DFT results

Crystal, Space group, Method, Shear modulus [GPa], Young's modulus [GPa]
Ra8Y4CuW3O24, I4/mmm, r2SCAN+U+rVV10, 75, 190
YCu4Al2, I4/mmm, r²SCAN, 59, 153
Sc3Se2, Pnma, r²SCAN, 59, 144
Ac2PuO6, P-3m1, r²SCAN, 48, 129
Sr2CuF6, Cmce, r2SCAN+U, 31, 82
NaSb, P21/c, r²SCAN, 11, 28
pyrite-type MgO2, -, r²SCAN, 94, 230
Sr6ZrSe8, Fm-3m, r2SCAN+rVV10, 27, 68
Sc9Ga3O2, P-3m1, r²SCAN, 58.6, 146
Ti2MoTl, P4/mmm, LDA, 58, 155
GdZnGa, P63/mmc, r²SCAN, 54.5, 132
Mn2FeGe3, Cmmm, r²SCAN, 83, 205